{"formula": "Sr3LaAs2Te", "sg": "C2", "xc": "r²SCAN", "B_0 [GPa]": 40}
{"formula": "titanium ruthenium oxide (Ti2RuO6)", "sg": "Pmma", "xc": "r²SCAN", "maximum local magnetic moment [Bohr magnetons]": 0.94, "net magnetization [T]": 0.01, "magnitude of the spin polarization at the Fermi level [%]": 35}
{"formula": "zirconium cobalt silicide (ZrCo2Si2)", "sg": "Pbcm", "case": "(011) face", "xc": "r²SCAN", "surface energy σ [J/m2]": 1.7}
{"formula": "BiIn2O3F3", "sg": "Pbcm", "xc": "G0W0 with spin-orbit coupling", "calculated bandgap energy [eV]": 4.1}
{"formula": "Sc-Cu-In compound ScCu4In", "sg": "F-43m", "xc": "LDA", "shear modulus [GPa]": 73, "E [GPa]": 187}
{"formula": "BaMn4FeGeAs2", "sg": "P4/mmm", "xc": "r²SCAN", "surface energy for the energetically favored orientation and termination [J/m2]": 0.63, "work function of the most stable termination of the lowest-energy surface [eV]": 1.36}
{"formula": "ThNi2Ir3", "sg": "P6/mmm", "xc": "r2SCAN, from the Fermi surface", "mean free-carrier plasma frequency ω_pl [eV]": 4.34}
{"formula": "cerium niobium oxide (CeNb3O9)", "sg": "Pmma", "xc": "r²SCAN", "magnetization M [Bohr magnetons per atom]": 0.0}
{"formula": "orthorhombic PdSe2", "xc": "r2SCAN+rVV10", "crystal density [g/cm³]": 6.69, "decomposition energy ΔE_d (compound minus competing phases) [meV/atom]": 9, "crystal binding energy relative to isolated atoms [eV per atom]": 3.60, "D(E_F) [per eV per atom]": 0.04, "observed": "density 6.77 g/cm³ (distorted pyrite-type orthorhombic)"}
{"formula": "LiMg2ZnInO5", "sg": "Cm", "xc": "r²SCAN", "formation energy [eV per atom]": -2.3}
{"formula": "zirconium manganese silicide (ZrMnSi)", "sg": "P4/nmm", "xc": "r²SCAN", "formation energy [eV per atom]": -0.7}
{"formula": "GdFeO3", "sg": "Pnma", "xc": "r²SCAN", "remark": "the magnetic order is undecided", "maximum local magnetic moment [Bohr magnetons]": 6.85, "net magnetization [T]": 0.00, "energy by which FM order is favored over the best competing order [meV per magnetic atom]": -150, "observed": "saturation magnetisation 0.0094 T (weak ferromagnetism of canted antiferromagnet)"}
{"formula": "GdLu2H3O3", "sg": "I-4m2", "xc": "r²SCAN", "B_0 [GPa]": 139}
{"formula": "L12 Cu3Ag(110)", "xc": "r2SCAN+rVV10", "surface energy σ [J/m2]": 1.8}
{"formula": "MgGe(BO3)2", "sg": "R-3", "case": "compare: mixture", "xc": "LDA", "LDA equilibrium volume [Å³/atom]": 8.45, "formation energy in the local density approximation [eV per atom]": -2.620}
{"formula": "mercury cadmium telluride (HgCd6Te7)", "sg": "R3", "xc": "r2SCAN+rVV10", "volume [Å³/atom]": 35}
{"formula": "Pr2Ge2O7", "sg": "Fd-3m", "xc": "DD-r2SCANH", "remark": "4f levels left out", "calculated bandgap energy [eV]": 5.1}
{"formula": "CuGe10MoTe8Se4", "sg": "P3m1", "xc": "r2SCAN+rVV10", "remark": "the magnetic order is undecided", "magnetization M [Bohr magnetons per atom]": 0.0}
{"formula": "half-Heusler TaPtGa", "xc": "r²SCAN", "crystal density [g/cm³]": 13.60, "decomposition energy ΔE_d (compound minus competing phases) [meV/atom]": -92, "crystal binding energy relative to isolated atoms [eV per atom]": 6.15}
{"formula": "tungsten indium phosphide (W17InP2)", "sg": "P4/mmm", "xc": "r²SCAN", "remark": "with most of the surface rearranged", "area-averaged γ of the equilibrium crystal shape (ECS) [J/m2]": 0.47, "surface area fraction of the dominant form on the equilibrium crystal shape [%]": 88, "flatness of the Wulff construction": 15.33, "elongation of the equilibrium crystal shape": 1, "sphericity of the Wulff shape": 0.35}
{"formula": "lithium lanthanum magnesium oxide (LiLa3MgO6)", "sg": "R-3c", "xc": "HSE06", "calculated bandgap energy [eV]": 5.3}
{"formula": "Si5O4N4", "sg": "Pca2_1", "xc": "r²SCAN", "magnetization M [Bohr magnetons per atom]": 0.0}
{"formula": "TiSiN2", "sg": "Pmma", "case": "neutral N monovacancy (V_N)", "xc": "r²SCAN", "change in net magnetic moment per vacancy [Bohr magnetons]": 0.66}
{"formula": "barium tin oxide (Ba3SnO)", "sg": "Imma", "xc": "r2SCAN+rVV10", "B_0 [GPa]": 42}